{"compound": "NbMnRuGa", "space_group": "F-43m", "system": "-3% biaxial strain in the (001) plane", "method": "DFT (LDA)", "orbital moment of the most magnetic element [μB]": 0.032, "energy relative to the unstrained cell [meV/atom]": 24.90, "mean in-plane stress, positive in tension [GPa]": -9.436}
{"compound": "tetragonal Co2 Ir1 Ni1", "space_group": "P4/mmm, tetragonal", "method": "SOGGA11", "orbital moment of the most magnetic element [μB]": 0.098}
{"compound": "inverse Heusler Fe2CoSi", "space_group": "F-43m, cubic", "system": "+3% biaxial strain parallel to (001)", "method": "DFT (LDA)", "orbital moment of the most magnetic element [μB]": 0.028, "energy relative to the unstrained cell [meV/atom]": 15.72, "mean in-plane stress, positive in tension [GPa]": 8.833}
{"compound": "Heusler Co2FeSi", "method": "DFT (LDA)", "orbital moment of the most magnetic element [μB]": 0.093}
{"compound": "tetragonal Fe1 Ni3", "space_group": "I4/mmm, tetragonal", "method": "DFT-PBEsol", "orbital moment of the most magnetic element [μB]": 0.057}
{"compound": "tetragonal Co2 Fe9 Pd1", "space_group": "P4/mmm, tetragonal", "method": "DFT (LDA)", "orbital moment of the most magnetic element [μB]": 0.056, "Poisson's ratio (Hill average)": 0.320, "longitudinal speed of sound in a polycrystal [km/s]": 6.190, "transverse speed of sound in a polycrystal [km/s]": 3.185, "elastic Debye temperature [K]": 477.6}
{"compound": "CrCu2ZnN", "space_group": "P4/mmm", "system": "-1.5% biaxial strain in the (001) plane", "method": "DFT-r2SCAN", "remark": "doubtful", "orbital moment of the most magnetic element [μB]": -0.014, "energy relative to the unstrained cell [meV/atom]": 4.209, "mean in-plane stress, positive in tension [GPa]": -4.087}
{"compound": "cubic Co1 Mn1 Rh1 Si1", "space_group": "F-43m, cubic", "method": "DFT (LDA)", "orbital moment of the most magnetic element [μB]": 0.034}
{"compound": "tetragonal Ag1 Cr1 Pd2", "space_group": "P4/mmm, tetragonal", "system": "under 4 GPa", "method": "rVV10", "orbital moment of the most magnetic element [μB]": 0.016}
{"compound": "tetragonal Co2 Fe1 Rh1", "space_group": "I-4m2, tetragonal", "method": "DFT-PBEsol", "orbital moment of the most magnetic element [μB]": 0.055}
{"compound": "CoPdNi", "space_group": "Imm2", "system": "+1.6% biaxial strain in the (001) plane", "method": "DFT-PBEsol", "orbital moment of the most magnetic element [μB]": 0.087, "energy relative to the unstrained cell [meV/atom]": 6.561, "mean in-plane stress, positive in tension [GPa]": 5.449}
{"compound": "tetragonal Fe1 Ga1 Pt2", "space_group": "I4/mmm, tetragonal", "method": "DFT-PBEsol", "orbital moment of the most magnetic element [μB]": 0.021}
{"compound": "Ni", "space_group": "Fm-3m", "system": "+1.5% biaxial strain in the (110) plane", "method": "DFT-PBEsol", "orbital moment of the most magnetic element [μB]": 0.047, "energy relative to the unstrained cell [meV/atom]": 5.897, "mean in-plane stress, positive in tension [GPa]": 6.179}
{"compound": "cubic Fe1 Mn1 Mo1 Zn1", "space_group": "F-43m, cubic", "method": "DFT-PBEsol", "orbital moment of the most magnetic element [μB]": 0.021}
{"compound": "cubic Ga1 Ni1 Pt1 Rh1", "space_group": "F-43m, cubic", "system": "+2.25% (110) biaxial strain, out-of-plane dimension fixed", "method": "DFT (LDA)", "orbital moment of the most magnetic element [μB]": 0.045, "energy relative to the unstrained cell [meV/atom]": 20.93, "mean in-plane stress, positive in tension [GPa]": 10.89}
{"compound": "B2 CoFe", "space_group": "Pm-3m", "system": "+4.5% biaxial strain in the (110) plane", "method": "DFT (LDA)", "orbital moment of the most magnetic element [μB]": 0.055, "energy relative to the unstrained cell [meV/atom]": 50.46, "mean in-plane stress, positive in tension [GPa]": 15.52}